First-principles data

HgCd2S3 (Imm2, #44)
functional: r2SCAN meta-GGA
density: 5.64 g/cm³
energy above competing phases: 15 meV/atom
cohesive energy: 2.52 eV/atom

ScCo3C (111) surface (Pm-3m, #221)
functional: r2SCAN meta-GGA
surface energy: 2.31 J/m2

Ag2InBS4 (I-4, #82)
functional: HSE06 hybrid DFT
formation energy: -0.44 eV/atom

CCl2F2 (110) surface (Fdd2, #43)
functional: r²SCAN+rVV10
surface energy: 0.09 J/m2

LaAu3Si2 (P6/mmm, #191)
functional: r2SCAN meta-GGA
density: 11.11 g/cm³
energy above competing phases: 246 meV/atom
cohesive energy: 4.26 eV/atom
states at Fermi level: 0.33 per eV per atom

LaCuTeS (P2_1/c, #14)
functional: r²SCAN+rVV10
formation energy: -1.52 eV/atom

Sr2AmTiO6 (P4/mmm, #123)
functional: HSE06 hybrid DFT
birefringence at 193 nm on HSE06's bands: 0.157
refractive index at 193 nm on HSE06's bands: 2.41

Sc2UO6 (P4_2/mnm, #136)
functional: HSE06 hybrid DFT
formation energy: -3.55 eV/atom

NbMnB3 (Cmcm, #63)
functional: r2SCAN meta-GGA
volume: 9.0 Å³/atom

rhodochrosite (MnCO3) (R-3c, #167)
functional: r²SCAN+U
net magnetic moment: 0.00 μB/atom

CdIn4As4Se (R3m, #160)
functional: r2SCAN meta-GGA
net magnetic moment: 0.00 μB/atom

Mg2CdS3 (Cmc2_1, #36)
functional: r2SCAN meta-GGA
bulk modulus: 60 GPa

MgCdSe2 (P-4m2)
functional: r²SCAN+rVV10
lattice thermal conductivity in its best direction at 300 K by the Boltzmann equation in r2SCAN: 7.21 W/(m K)

phenacite-type Zn2GeO4
functional: harmonic phonons in HSE06 (as a correction to r²SCAN's)
root-mean-square displacement of O along one axis at 298 K by HSE06: 0.099 Å
mean frequency of O's phonons by HSE06: 475 cm⁻¹

TiTa (P2_1/m, #11)
functional: r2SCAN meta-GGA
width of the hyperbolic range of photon energy: 0.00 eV
chroma C*: 4
lightness L*: 79
redness a*: 0.00
yellowness b*: 4
least plasma energy over polarisations: 2.77 eV

CaCuSn (F-43m, #216)
functional: r2SCAN meta-GGA
formation energy: -0.36 eV/atom

NdRhGe3 (I4mm)
functional: r²SCAN with the coupling to phonons
Sommerfeld coefficient γ in r2SCAN: 5.21 mJ/(mol K²)

CdInON (Pca2_1, #29)
functional: HSE06 hybrid DFT
net magnetic moment: 0.00 μB/atom

chalcopyrite AgAlTe2
functional: r²SCAN+rVV10
bulk modulus: 50 GPa

MgBe2Se3 (Cmc21)
functional: r²SCAN, from the elastic constants
longitudinal sound speed of a polycrystal: 5.44 km/s
shear sound speed of a polycrystal: 3.03 km/s
Debye temperature from the elastic constants: 370 K

Mn3FeGe2 (Ibam, #72)
functional: r²SCAN+rVV10
formation energy: -0.18 eV/atom

cubic Mg2Si
functional: rev-vdW-DF2
density: 2.00 g/cm³
energy above competing phases: -53 meV/atom
expt.: density 1.998 g/cm³ (antifluorite)

CuV4O11 (Cm, #8)
functional: r²SCAN+U with independent particles and r²SCAN+U's gap, where absorption reaches 1 per μm
remark: by direct transitions alone, 0.31 eV above the indirect gap
photon energy at which absorption reaches 1 per μm: 1.83 eV

CuBeGaSe3 (33-1) surface (Cc, #9)
functional: r2SCAN meta-GGA
surface energy: 0.49 J/m2